Computed values

| Compound | Space group | System | Method | Remark | Result |
|---|---|---|---|---|---|
| zinc-blende GaAs | - | Se–vacancy pair moving on the As sublattice, path: the lowest for long-range travel, charge +2 | hybrid DFT (HSE06) | the pair may not be bound | migration barrier 2.31 eV |
| near-interface Ga vacancy, SiO₂ on the polar faces of Al₀.₂₅Ga₀.₇₅N | - | 3.9 Å inside Al₀.₂₅Ga₀.₇₅N from its N-polar (0001̄) interface with SiO₂ (interface 2), bonded to 4 N | hybrid DFT (HSE06) | one site in one model; this method missed its lab check | transition level above valence band of Al0.25Ga0.75N (0/-1) 1.48 eV; transition level below conduction band of Al0.25Ga0.75N (0/-1) 2.24 eV; transition level above valence band of amorphous SiO2 (0/-1) 2.41 eV; transition level below conduction band of amorphous SiO2 (0/-1) 5.06 eV |
| amorphous Ga-Zn oxide (Ga:Zn = 1:2) | - | O atom (bonded to 2 Ga and 1 Zn; 3.69 Å from the defect) at interstitial H (charge +1; as a hydroxyl; nearest metals Ga at 2.2 Å, Ga at 2.4 Å, Zn at 2.5 Å, Zn at 2.7 Å and Zn at 2.9 Å) | HSE06 on r2SCAN geometries | such values missed their lab check; a learned potential made the glass | quadrupole coupling C_Q of ¹⁷O 4.77 MHz |
| reactant complex (RC) for the ligand-exchange reaction HfCl₄ + In(CH₃)₃ → Hf(CH₃)Cl₃ + In(CH₃)₂Cl in the gas phase | - | spin-zero state | ωB97X-D3(BJ) | - | In-Cl distance (bond that the reaction forms) 2.59 Å; In-Cl Mayer bond order (bond that the reaction forms) 0.42 |
| TaC | Fm3̄m | vacancy-mediated K diffusion, Ta-site species + V_Ta pair, chemical-potential range cut off by elemental precipitation or spontaneous vacancies, stability against other compounds not imposed | RPBE on r2SCAN geometries | the same calculation in r2SCAN missed its lab check; diffusion in real samples may be far faster | activation energy of diffusion with equilibrium vacancies (Ta-rich) 7.66 eV; activation energy of diffusion with equilibrium vacancies (C-rich) 7.25 eV |
| C_O point defect close to the interface of amorphous HfO₂ on amorphous InGaZn₄O₇ | - | d_int = 6.2 Å (in a-InGaZn₄O₇, from interface #1) | hybrid DFT (HSE06) | one site in one model; one charge is only metastable; includes a wider rearrangement of the stack; an unsure charge correction; this method missed its lab check | transition level above valence band of amorphous InGaZn4O7 (+6/+5) 4.86 eV |
| gas-phase abstraction Ru(cod)(CO)3 + NH2 → Ru(cyclo[CH2CH2CHCHCH2CHCHCH])(CO)3 + NH3 | - | cod: 1,5-cyclooctadiene | r2SCAN-D4//ωB97X-D3(BJ) | the same calculation in ωB97M-V missed its lab check on transition metals' reaction enthalpies | reaction enthalpy at 298 K -93.5 kJ/mol |
| a shorted capacitor of wurtzite Al0.67Sc0.33N (0001) between Ti-ended TiN(111) electrodes | - | 8 cation planes thick, ordered alloy with zigzag chains of the rarer cation, rock-salt TiN strained to fit the film, single domain, with Al in place of the metal of the electrode's first plane at its top interface, polarized away from the top interface, planes counted from the interface that the polarization points away from | r2SCAN+rVV10 | not checked against measurements; the electrode is strained by up to 5.6%; an interface reacted | density of states at the Fermi level in cation plane 7 0.011 per eV per cation; density of states at the Fermi level in cation plane 8 0.041 per eV per cation |
| the aqueous cleavage of the Si-N bond of Si(NH2)3-NH2 (a cluster model of silicon nitride) by acid hydrolysis with H3O⁺ | - | 1 further explicit water, etchant at 1 mol/L, associative path | ωB97M-V/SMD//B3LYP-D4 | this method missed its lab check; with so few waters the separated reactants lie too high, so the etchant seems too reactive | electronic energy of the product complex relative to the separated reactants -235.1 kJ/mol |
| MeOH adsorbed on GaN(10-10), with one NH2 on each top Ga and one H on each top N | - | non-dissociative adsorption, θ = 1.01 nm⁻² | r2SCAN+rVV10 | - | net Bader charge on the adsorbate -0.07 e; vacuum level shift on adsorption -0.08 eV |
| monoclinic HfO2(001) on amorphous SiO2 | - | O atom (bonded to 2 Hf at 1.92 to 1.97 Å with an angle of 109°; 3.2 Å from the defect's centre; 0.3 Å into the monoclinic HfO2 from the interface) at an O vacancy (charge -2; 3.5 Å into the monoclinic HfO2 from the interface) in a stack | hybrid DFT (HSE06) | one small model of the interface | intrinsic-atomic-orbital (IAO) charge of O (ground state) -0.69 e |
| excess boron atom in a-Ti₆₀Ni₄₀ | - | in one cell, at the highest saddle of the easiest endless path, with nearby atoms Ni 1.96, Ni 2.10, Ti 2.18, Ti 2.26, Ti 2.28, Ti 2.44, Ti 2.51 Å away, without zero-point energy | DFT (r2SCAN) | not checked against measurements; a learned potential made the glass | activation energy of permeation (per atom, from α-rhombohedral B) 0.31 eV; activation energy of diffusion 1.45 eV |
| Re adatom on Ag(111) | - | - | r2SCAN+rVV10 | this method missed its lab check on barriers | hopping diffusion barrier in the easiest direction 0.050 eV |
| (0001) face of 4H-SiC fully covered with OH, one on each surface Si atom | - | ordered monolayer of the silanetriol C6H8O3Si (O-H* + R-Si(OH)3 → O-Si(OH)2R* + H2O, R = phenyl), molecular coverage 3.49 nm⁻², 2 per periodic cell | optB88-vdW on rev-vdW-DF2 geometries | not checked against measurements; on the hexagonally stacked one of this polytype's two terraces; the silanes aren't cross-linked | reaction energy per molecule (from the uncoated surface and the gas, negative if favourable) -0.81 eV |
| HCOOH(ad) → COOH(ad) + H(ad) on Cp/Rh(111) (Cp precoverage 1.9 × 10¹⁴ cm⁻²) | - | surface cell area 1.57 nm² | r2SCAN+rVV10//rev-vdW-DF2 | the same calculation in rev-vdW-DF2 missed its lab check on clean surfaces' barriers; any barrier to entering the layer is left out; the slab's lower magnetic state isn't used | energy of the transition state relative to the gas-phase reactant -0.50 eV |
| added Bi atom in a-Ta₅₀Si₂₀N₃₀ | - | optimized from starting points in the largest free-volume pockets, avg. over sites | DFT (r2SCAN) | a learned potential made the glass | Bader charge of Bi (at the easiest hop's saddle) -0.36 e; Bader volume of Bi (at the easiest hop's saddle) 25.2 Å³; magnetic moment of Bi (at the easiest hop's saddle) 0 μB; distance from Bi to its nearest atom (at the easiest hop's saddle) 2.65 Å |